Simulation summary

PET-OMat-S (machine-learned potential) predicts that a Zr2BN(001) slab in Cmcm (6.4 Å thick) has a surface energy of 2.29 J/m2.
PBE0 gives SbAsSSe2 in Cm an onset of strong absorption (10 per μm) of 1.991 eV, a reflectance at 589 nm of 46.92 %, a refractive index at 589 nm of 5.254, an extinction coefficient at 589 nm of 0.695, a refractive index at 193 nm of 0.934 and an extinction coefficient at 193 nm of 2.246.
DFT-PBEsol predicts that the (110) surface of Pd5Au4Bi in P4/mmm (4.7 Å film) has a work function of 5.05 eV.
DFT-PBEsol gives Se substituting for P in Ba8Pd3P in R-3m (1 in 4) a substitution energy of -1.41 eV.
DFT (LDA) gives Hg2ZnSTe2 in Cm (remark: doubtful: it includes the strain energy of another functional's geometry) an energy of formation of -0.25 eV/atom.
DFT-HSE06 predicts that V_Te^0 (4-fold site) in Sc4AsTe4 in C2/m (27-atom host supercell, chemical potentials taken from the elemental phases) (remark: doubtful: it includes the strain energy of another functional's geometry) has a defect formation energy of 3.61 eV.
DFT-r2SCAN gives V_Si^0 (site 2 of 2) in Mg3Y2Si3N8 in Pm (supercell size: 32 atoms) a net spin moment of the cell of 4 μB and a largest spin moment on one atom of 0.664 μB.
DFT-r2SCAN gives BaPdAgSn2 in Cmme a density of states within about 0.4 eV of the Fermi level of 0.482 states/eV per atom.
DFT-r2SCAN predicts that BaNbAs in P4/nmm has a density of states within about 0.4 eV of the Fermi level of 0.413 states/eV per atom.
DFT-HSE06 predicts that a Pb5STe4(100) slab in C2/m (12.9 Å thick) has a surface energy of 0.26 J/m2.
DFT-PBEsol predicts that the (100) surface plane of Z phase (TaCrN) (4.5 Å thick) (remark: doubtful) has a work function of 4.27 eV.
DFT-r2SCAN gives Ti6Cu4In5Pb in Amm2 a density of states within about 0.4 eV of the Fermi level of 0.686 states/eV per atom.
DFT-PBEsol predicts that a (010)-oriented film of NbMo4 (t_film ≈ 9 Å, surface ∥ parent {110}_cubic, outermost Mo → Re) has a mean distance to the nearest neighbour of 2.639 Å, a height between the outermost atoms of 6.934 Å and a distance from a replaced site to the nearest atom of the rest of the film of 2.605 Å.
DFT-PBEsol gives a SrGe2(11-20) slab in R-3m (4.1 Å thick) a work function of 3.28 eV.
PET-OMat-S (machine-learned potential) predicts that MgHgZn2S4 in R3m has an elastic constant C44 of 20.58 GPa, a Poisson's ratio (Hill average) of 0.322, a longitudinal speed of sound in a polycrystal of 4.505 km/s, a transverse speed of sound in a polycrystal of 2.308 km/s and an elastic Debye temperature of 272.6 K.
DFT-r2SCAN gives V_Ag^0 (next to 4 Ag, 6 Au and 2 Cu) in Au5Ag6Cu in Immm (36-atom host supercell, chemical potentials taken from the elemental phases) a defect formation energy of 0.69 eV.